DFT results

* HfO2: polar orthorhombic HfO2 with 2 H added, in charge state +2, structure 54b5c4: PBEsol ΔE vs. initial structure -0.41 eV
* SiC: 4H-SiC with 2 Al and 3 C added, and 2 Si removed, in charge state −1, structure 0b7326: DFT-r2SCAN ΔE vs. initial structure -0.57 eV
* Si: silicon with 3 Au added and 1 Si removed, in charge state −1, structure 9d04c4: DFT-r2SCAN ΔE vs. initial structure -0.53 eV
* GaN: GaN with 1 Mg, 2 O and 1 H added, and 1 N removed, in charge state −2, structure 06f17f: PBEsol ΔE vs. initial structure -0.77 eV
* InSe: monolayer InSe with 1 Au and 2 O added, and 1 Se removed, structure 5000f8: PBEsol ΔE vs. initial structure -2.16 eV
* In2O3: In2O3 with 1 Ga, 1 Sn and 1 H added, and 2 In and 1 O removed, in charge state +2, structure 77e9ba: DFT-r2SCAN ΔE vs. initial structure -0.37 eV
* ZrO2: monoclinic ZrO2 with 1 C and 2 Y added, and 2 Zr removed, structure d07d5f: PBEsol ΔE vs. initial structure -0.96 eV
* MgO: MgO with 1 C, 1 O and 3 H added, and 1 Mg removed, in charge state +1, structure e3c2f1: PBEsol ΔE vs. initial structure -0.26 eV
* MoS2: monolayer MoS2 with 2 Ni and 1 Re added, and 1 Mo and 1 S removed, structure 36710b: PBEsol ΔE vs. initial structure 0.18 eV
* WS2: monolayer WS2 with 1 Au, 1 P and 1 W added, and 2 S removed, structure d979cd: PBEsol ΔE vs. initial structure -2.78 eV
* SiO2: α-quartz with 1 N, 2 Na and 2 H added, and 1 O removed, in charge state +1, structure 0fcf34: PBEsol ΔE vs. initial structure -0.14 eV
* AlN: AlN with 1 C, 2 Sc and 1 H added, and 2 Al and 1 N removed, in charge state +1, structure 41a9af: PBEsol ΔE vs. initial structure 0.74 eV
* Ge: germanium with 4 O and 1 Sn added, and 1 Ge removed, structure 14b71f: DFT-r2SCAN ΔE vs. initial structure -1.89 eV
* InP: InP with 1 Be, 1 Mg and 2 H added, and 2 In removed, structure 1283f8: PBEsol ΔE vs. initial structure -0.41 eV